Crystal  Symmetry  Case  Theory  Remark  Result
diamond cubic silicon  -  substitutional Ag paired with the H interstitial, lowest-energy structure taken separately for each charge  r²SCAN  -  relaxation volume (charge -1, Fermi level at the valence band top) 8.8 Å³; relaxation volume (charge -1, Fermi level at the conduction band bottom) 11.6 Å³; slope of the formation energy with tensile biaxial strain in the (001) plane (charge -1, Fermi level at the valence band top, minimum over orientations) -74 meV/%; slope of the formation energy with tensile biaxial strain in the (001) plane (charge -1, Fermi level at the valence band top, maximum over orientations) -61 meV/%; slope of the formation energy with tensile strain under uniaxial stress along [110] (charge -1, Fermi level at the valence band top, minimum over orientations) -79 meV/%; slope of the formation energy with tensile strain under uniaxial stress along [110] (charge -1, Fermi level at the valence band top, maximum over orientations) 22 meV/%
α-cristobalite SiO2(101) with 4.9 single silanols per nm²  -  reaction O-GaMe2* + MeNH2 → O-GaMe(NHMe)* + CH4 (co-reactant's ligand exchange; following O-H* + GaMe3 → O-GaMe2* + CH4; the grafted Ga is bonded to one O and one OH of the surface), 1.63 nm² cell  transition-state theory on HSE06-D3(BJ)//r2SCAN+rVV10  r2SCAN+rVV10 missed its lab check on barriers  log10 of the rate constant of crossing the barrier in s⁻¹ (from the adsorbed state, 100 °C) -4.5; log10 of the rate constant of crossing the barrier in s⁻¹ (from the adsorbed state, 200 °C) -1.0; log10 of the rate constant of crossing the barrier in s⁻¹ (from the adsorbed state, 300 °C) 1.3; log10 of the rate constant of crossing the barrier in s⁻¹ (from the adsorbed state, 400 °C) 2.9
bare β-Ga2O3(010)  -  ordered monolayer of the alcohol C8H18O (R-OH → RO* + H*, R = octyl, H* on a surface anion), packing density 2.91 molecules/nm², 2 per supercell  optB88-vdW on rev-vdW-DF2 geometries  not checked against measurements; the uncoated surface has a lower, rebuilt form; includes a rearrangement of the surface  reaction energy per molecule (from the uncoated surface and the gas, negative if favourable) -2.81 eV
bare monoclinic ZrO2(-111)  -  Si atom (in C3H9Si; bonded to 3 C, and to O of the surface) of reacted SiMe3(OMe) (split into C3H9Si (on O) and CH3O (on Zr)), coverage 0.75 per nm²  PBEsol ΔSCF on r2SCAN+rVV10 geometries  not checked against measurements; other products may be lower  core-level Si 2p3/2 binding-energy shift (relative to Si bonded to O and 3 C in gaseous SiMe3(OMe)) -0.35 eV
amorphous In-Zn mixed oxide with a molar In-to-Zn ratio of 2:1  -  O atom (bonded to 2 In and 1 Zn at 1.90 to 2.08 Å), sample 7, generated by quenching, no defect introduced  HSE06 on r2SCAN geometries  such values missed their lab check; a learned potential made the glass  quadrupole coupling C_Q of ¹⁷O 5.57 MHz
the reaction Ru(CH3)Cp(CO)2* → Ru(CH3)Cp(CO)* + CO* on Ru(0001) precovered with 6.3 CH3 per nm²  -  1.59 nm² cell  RPBE//rev-vdW-DF2  the layer rearranges into a higher form than its reference, and a lower one may exist; the search may have missed a lower arrangement of the layer  energy of the transition state less that on the clean surface, both relative to the gas 2.40 eV
amorphous In-Ga-Zn oxide (In:Ga:Zn = 3:2:1)  -  O atom (of a hydroxyl; neighbours Ga at 1.93 Å (which has 5 O), In at 2.23 Å (6 O); H at 0.987 Å; 0.99 Å from the defect) at interstitial H (charge +1; as a hydroxyl; nearest metals Ga at 2.4 Å, In at 2.6 Å, Ga at 2.7 Å, Ga at 3.1 Å and Ga at 3.2 Å), 1 eV broadening, energy scale calibrated to ZnO's measured peak  r2SCAN with a full core hole  such values missed their lab check; a learned potential made the glass; includes a lasting rearrangement of the glass  onset of the O K-edge absorption (where the cross-section reaches 0.25 Mb) 533.51 eV; centroid of the O K-edge absorption (over 528 to 548 eV) 539.28 eV; peak energy of the O K-edge absorption (1st of 3 peaks) 536.1 eV; peak energy of the O K-edge absorption (2nd of 3 peaks) 538.6 eV; peak energy of the O K-edge absorption (3rd of 3 peaks) 544.5 eV
monoclinic hafnia  -  Sr at the Hf position paired with W at the Hf position, charge +1, spin 1/2, about C1 symmetry, nucleus: Hf with 7 O at 1.97 to 2.56 Å, 2.08 Å from the atom with the most spin  HSE  this charge is never the stable one; the isotropic part lacks core polarization  isotropic ¹⁷⁷Hf hyperfine coupling a -25.9 MHz; axial ¹⁷⁷Hf hyperfine coupling b (A∥ = a + 2b) -0.90 MHz
abstraction Nb(CH3)3Cl2(g) + OH(g) → Nb(CH2)(CH3)2Cl2(g) + H2O(g)  -  -  ωB97M-V//ωB97X-D3(BJ)  -  Eckart tunneling factor at the highest transition state (100 °C) 1; Eckart tunneling factor at the highest transition state (200 °C) 1; Eckart tunneling factor at the highest transition state (300 °C) 1; Eckart tunneling factor at the highest transition state (400 °C) 1
zinc-blende GaAs  F-43m  vacancy of As next to interstitial H, net spin 0 μB at charge +2 and 1 μB at charge +1, in a metastable form at charge +1  HSE06 + one-dimensional multiphonon theory  one charge is never the lowest (negative U); one vibration describes it poorly; such values missed their lab check badly, and real capture can be far faster  direct multiphonon capture cross-section at 300 K (electron capture at charge +2) 1.2e-14 cm²; direct multiphonon capture cross-section at 150 K (electron capture at charge +2) 1e-14 cm²; direct multiphonon capture cross-section at 450 K (electron capture at charge +2) 1.4e-14 cm²; direct multiphonon capture coefficient at 300 K (electron capture at charge +2) 5.7e-07 cm³/s; activation energy of the capture cross-section near 300 K (electron capture at charge +2) 0.01 eV; direct multiphonon capture cross-section at 300 K (hole capture at charge +1) 4.9e-16 cm²
amorphous In-Ga mixed oxide with a molar In-to-Ga ratio of 3:1  -  In atom (bonded to 6 O at 2.11 to 2.25 Å), sample 6, generated by quenching, no defect introduced  r²SCAN  such values missed their lab check, which had only other elements; a learned potential made the glass  quadrupole coupling C_Q of ¹¹⁵In 148 MHz; field-gradient asymmetry η 0.69
H2 adsorbate on the Si-terminated (011) surface of PtSi (axis setting b < a < c) precovered with 12.7 Pt atoms per nm²  -  1.58 nm² surface supercell  optB88-vdW//rev-vdW-DF2  the same calculation in rev-vdW-DF2 missed its lab check on clean surfaces; the surface itself rearranges; the layer rearranges into a lower form than its reference; it may split as it lands; an adsorbed state may be short-lived; the layer is metastable; it binds differently on the clean surface  change in adsorption energy from the clean surface (positive if weaker) 0.03 eV
(001)-oriented anatase TiO2 after surface hydroxylation (4.7 × 10¹⁴ terminal OH groups/cm²)  -  O atom (in C6H18N3O3Ti; bonded to 2 O) of the adsorbed product of the step O-Ti(NMe2)3* + O3 → O-Ti(NMe2)2(NMeCH2-OOOH)* (earlier: Ti(NMe2)4 binds at O-H and loses NMe2 as HNMe2), coverage 0.78 × 10¹⁴ cm⁻²  r2SCAN ΔSCF on r2SCAN+rVV10 geometries  not checked against measurements; the real surface's full reconstruction is left out; the product may have lower forms; less sure, as electrons probably drifted into a level that the hole pulls down  core-level O 1s binding-energy shift (relative to O bonded to 2 O in gaseous O3) -7.19 eV; final-state (screening) part of the O 1s shift (relative to O bonded to 2 O in gaseous O3) -2.92 eV
Al8As7Sb  F-43m, no. 216  Bi at the Sb position, alloy with ordered site occupancies  DD-RSH-CAM  this charge state isn't settled  distance from the Bi atom to its nearest neighbour, Al (charge +1) 2.64 Å; displacement of the Bi atom from the lattice site (charge +1) 0.04 Å
amorphous mixed oxide of indium, gallium and zinc in the atomic proportions 1:4:1  -  O atom (bonded to 1 In and 3 Ga; 2.81 Å from the defect) at interstitial H (charge -1; as H on metal; nearest metals Ga at 1.6 Å, Ga at 2.1 Å, In at 3.1 Å, Ga at 3.3 Å and Ga at 3.4 Å)  LAK on r2SCAN geometries  such values missed their lab check; a learned potential made the glass; usually not the lowest form at this charge; includes a lasting rearrangement of the glass  quadrupole coupling C_Q of ¹⁷O -2.46 MHz
gaseous EtCp  -  name: ethylcyclopentadienyl radical  binary-encounter-Bethe (BEB) theory on G0W0 levels//ωB97X-D3(BJ)  not checked against measurements  electron energy at the peak of the ionization cross section 71 eV